With PBE, we obtain for AlC₂MgNi₆ (P4/mmm) a volume of 10.9 Å³ per atom.